{"formula": "Ba2Cu3VS6", "sg": "C2/c, #15", "xc": "r2SCAN meta-GGA", "d_NN(V–S) [Å]": 2.16, "d_NN(Cu–S) [Å]": 2.24, "d_NN(Ba–S) [Å]": 3.15}